DFT results

We ran r2SCAN meta-GGA on the S_{Ge}-V_{Ge} associate in diamond-cubic Ge (#227) (experimental lattice constants, q = -2) (remark: such values missed their lab check; one k-point can split like atoms by about 0.3 eV) and found that its initial-state Ge 2p core-level binding energy shift relative to the pristine crystal, averaged over 2 atoms at 2.7 Å from the defect center (lower value of 2 inequivalent site types at that distance) is -0.98 eV, its initial-state chemical shift of the germanium 2p binding energy, referenced to the perfect lattice, for the atom with the higher value of 2 distinct kinds lying 2.7 Å from the centre of the defect is -0.87 eV, its initial-state contribution to the Ge 2p XPS binding-energy shift from the pristine crystal, averaged over 3 atoms 3.1 Å from the defect centre is 0.41 eV, its initial-state contribution to the Ge 2p XPS binding-energy shift from the pristine crystal, averaged over 6 atoms 4.1 Å from the defect centre is -0.56 eV and its initial-state contribution to the Ge 2p XPS binding-energy shift from the pristine crystal, averaged over 3 atoms 5.0 Å from the defect centre is -0.60 eV.
When Hg_{Si} in zinc blende SiGe (#216) (ordered alloy, charge state -2) is calculated with r2SCAN meta-GGA (remark: such values missed their lab check; one k-point can split like atoms by about 0.3 eV), the initial-state contribution to the Ge 2p XPS binding-energy shift from the pristine crystal, averaged over 4 atoms 2.5 Å from the defect centre is -1.15 eV.
When the F_{O}-V_{Ge} associate in argutite (GeO2) (net charge -3 e) is calculated with r2SCAN meta-GGA (remark: such values missed their lab check), the initial-state ΔBE(Ge 2p) vs. defect-free crystal (single atom at r = 4.3 Å from defect center) is -1.16 eV.